{"compound": "theta-Al2O3", "system": "O monovacancy (V_O), charge +1, spin 1/2, on the O site with 3 Al at a mean 1.83 Å, about Cs symmetry, nucleus: O with 3 Al at 1.76 to 1.84 Å, 3.42 Å from the atom with the most spin, mean of 2 alike", "method": "DD-PBE0 on HSE06 geometries", "remark": "this charge is never the stable one", "isotropic ¹⁷O hyperfine constant A_iso [MHz]": -15.9, "axial component of the ¹⁷O hyperfine tensor, (A∥ − A_iso)/2 [MHz]": -2.79, "¹⁷O nuclear quadrupole coupling e²Qq/h [MHz]": 4.28, "atomic spin population (Voronoi partitioning) [electrons]": 0.025}
{"compound": "HfZrO4", "space_group": "Pc", "system": "La on Hf's site, polar orthorhombic phase, Hf and Zr in alternate (001) planes, charge 0, spin 1/2, about C1 symmetry, nucleus: O with 1 Hf at 2.02 Å, 1 Zr at 2.15 Å, 1 O at 2.28 Å and 1 La at 2.51 Å, 2.28 Å from the atom with the most spin", "method": "r2SCAN on HSE06 geometries", "remark": "a lower, rearranged state exists; the defect's images may have set the spin's place; in a test radical the isotropic part was over 25% off the all-electron value", "isotropic ¹⁷O hyperfine constant A_iso [MHz]": -63.0, "axial component of the ¹⁷O hyperfine tensor, (A∥ − A_iso)/2 [MHz]": -61.1}
{"compound": "α-quartz SiO2", "system": "pair made of O-site N and a F interstitial (N_O–F_i), charge -1, spin 1/2, about C1 symmetry, nucleus: O with 2 Si at 1.61 Å, 3.35 Å from the atom with the most spin", "method": "PBEsol on HSE06 geometries", "isotropic ¹⁷O hyperfine constant A_iso [MHz]": -2.41, "axial component of the ¹⁷O hyperfine tensor, (A∥ − A_iso)/2 [MHz]": -0.79, "¹⁷O nuclear quadrupole coupling e²Qq/h [MHz]": -5.31, "atomic spin population (Voronoi partitioning) [electrons]": 0.006}
{"compound": "monoclinic HfO2", "space_group": "P2_1/c", "system": "pair made of Hf-site Mg and an O monovacancy (Mg_Hf–V_O), charge +1, spin 1/2, on the O site with 3 Hf at a mean 2.08 Å, about C1 symmetry, nucleus: O with 1 Mg at 2.18 Å and 2 Hf at 2.18 to 2.28 Å, with the most spin", "method": "r2SCAN on HSE06 geometries", "remark": "this charge is never the stable one; in a test radical the isotropic part was over 25% off the all-electron value", "isotropic ¹⁷O hyperfine constant A_iso [MHz]": -88.8, "axial component of the ¹⁷O hyperfine tensor, (A∥ − A_iso)/2 [MHz]": -113}
{"compound": "InGaZnO4", "space_group": "P2/m", "system": "pair made of Ga on the Zn site and O-site N (Ga_Zn–N_O), Ga and Zn ordered in rows, charge +1, spin 1/2, on the O site with 2 Ga and 2 Zn at a mean 2.03 Å, about Cs symmetry, nucleus: O with 2 Ga at 1.89 to 2.17 Å and 2 Zn at 1.96 to 1.99 Å, 2.79 Å from the atom with the most spin, mean of 2 alike", "method": "DFT-HSE06", "isotropic ¹⁷O hyperfine constant A_iso [MHz]": -11.3, "axial component of the ¹⁷O hyperfine tensor, (A∥ − A_iso)/2 [MHz]": -5.53, "atomic spin population (Voronoi partitioning) [electrons]": 0.029, "PAW-sphere s spin population of the atom [electrons]": 0.002, "p-projected spin magnetization within the atom's PAW sphere [electrons]": 0.026}
{"compound": "rutile TiO2", "space_group": "P42/mnm", "system": "Fe on Ti's site, charge +2, spin 2, about Cs symmetry, nucleus: O with 1 Fe at 1.90 Å and 2 Ti at 2.21 to 2.23 Å, 1.9 Å from the atom with the most spin", "method": "PBEsol on HSE06 geometries", "isotropic ¹⁷O hyperfine constant A_iso [MHz]": -5.47, "axial component of the ¹⁷O hyperfine tensor, (A∥ − A_iso)/2 [MHz]": -17.8, "¹⁷O nuclear quadrupole coupling e²Qq/h [MHz]": -3.18, "atomic spin population (Voronoi partitioning) [electrons]": 0.479}